crystal; system; method; remark; result
wurtzite AlN with Sc on 41.7% of the cation sites; (0001) film at -2% biaxial strain, one quasi-random Al28Sc20N48 cell, single domain; LDA; not checked against measurements; "C11 306 GPa; C12 166 GPa; C13 148 GPa; C33 196 GPa; C44 87 GPa"
amorphous HfO2 at zero adsorbate coverage; etch step PF3(g) → F (on 1 Hf) + PF2 (on 1 O) (PF3 breaking its P-F bond), simulation cell with a 1.19 nm² cross-section parallel to the surface; transition-state theory on r²SCAN+rVV10; "not checked against measurements; a lower path may exist; one patch of a glass that a learned potential made"; "log10 of the rate constant (s⁻¹) from the adsorbed state at 25 °C 10.5; log10 of the rate constant (s⁻¹) from the adsorbed state at 250 °C 11.3; log10 of the rate constant (s⁻¹) from the adsorbed state at 600 °C 11.7"
amorphous indium gallium zinc oxide with an atomic ratio of In:Ga:Zn = 4:1:1; In atom (bonded to 5 O at 2.08 to 2.21 Å), undefected host, quenched structure no. 2; HSE06 on r²SCAN geometries; "such values missed their lab check, which had only other elements; a learned potential made the glass; the sign means little, as η is near 1"; indium-115 quadrupolar coupling C_Q 198 MHz
gas-phase dissociative ionization e⁻ + SeH(OEt) → Se(OEt) + H⁺ + 2 e⁻; -; r²SCAN-D4//ωB97X-D3(BJ); not checked against measurements; thermochemical onset at 0 K 16.49 eV
an O vacancy holding one H in amorphous Ga-Zn oxide (Ga:Zn = 1:5); mean over sites; DD-PBE0 + transition-state theory with r²SCAN prefactors; "a learned potential made the glass; not checked against measurements"; "log10 hopping rate [s⁻¹], metal-bound H to OH, lowest-E_a hop, charge state +1, 100 °C -4.7; log10 hopping rate [s⁻¹], metal-bound H to OH, lowest-E_a hop, charge state +1, 250 °C 0.3; log10 hopping rate [s⁻¹], metal-bound H to OH, lowest-E_a hop, charge state +1, 400 °C 3.2"
paratellurite (TeO2); hydrogen atom occupying an oxygen lattice site (H_O), chemical potentials referenced to the elemental phases; HSE06; not checked against measurements; "E_form (E_F at midgap) 2.44 eV; favoured charge state with the Fermi energy at the middle of the band gap 1 e; E_form at the VBM (q = +1) 0.34 eV; E_form at the VBM (q = -1) 6.01 eV"
the reaction SiCl2CH3* → CH3* + SiCl2* on Si-terminated NiSi2(111); -; optB88-vdW//rev-vdW-DF2; not checked against measurements; reaction energy for separately adsorbed reactants and products 0.22 eV
Hf-alloyed BaTiO3 perovskite with 6 Hf on the Ti sublattice per 8 formula units; one quasi-random cell, stress-free, space group Pmc21, pseudocubic axes a ≤ b ≤ c; LDA; "the same calculation in r2SCAN+rVV10 missed its lab check; the cell is polar, so this may be a frozen ferroelectric's response; its symmetry isn't settled"; "soft-mode frequency (E ∥ a) 89 cm^-1; frequency of the soft mode polarized along b 97 cm^-1; c-axis soft-mode frequency 117 cm^-1; Δε_soft/ε_ion along a 0.11; relative weight of the soft mode in the phonon part of the permittivity (E ∥ b) 0.17; soft-mode fraction of the ionic dielectric tensor component ε_ion,cc 0.27"
gaseous ScOF; name: fluorooxoscandium; ωB97M-V without VV10//ωB97X-D3(BJ); not checked against measurements; isotropic static electronic polarizability 4.41 Å3
O(2×2)/Ru(0001) surface with hcp-site O at 1/4 ML coverage; "C atom (bonded to 3 H and Al; one of 2 alike) of intact adsorbed AlMe2Cl, at a coverage of 0.99/nm²"; r²SCAN ΔSCF on r²SCAN+rVV10 geometries; not checked against measurements; "C 1s core-level shift with respect to C bound to 3 H and Al in gaseous dimethylaluminum chloride, after addition of the adsorbate-free surface work function -1.91 eV; initial-state part of the C 1s shift (relative to C bonded to 3 H and Al in gaseous AlMe2Cl, after adding the adsorbate-free surface's work function) -0.27 eV; final-state (screening) part of the C 1s shift (relative to C bonded to 3 H and Al in gaseous AlMe2Cl, after adding the adsorbate-free surface's work function) -1.64 eV"
AbC-AbC-stacked parallel HfSe2 bilayer; stacking listed bottom to top, anions in uppercase; rev-vdW-DF2; "not checked against measurements; sensitive to the choice of valence shells"; vertical distance between the nearest atomic planes of adjacent layers 3.019 Å
amorphous In-Ga-Zn oxide (In:Ga:Zn = 2:2:1); O atom (bonded to 1 In, 1 Ga and 2 Zn at 1.91 to 2.34 Å), defect-free, quenched sample 5; LAK on r²SCAN geometries; "such values missed their lab check; a learned potential made the glass"; C_Q (e²qQ/h) of ¹⁷O -1.73 MHz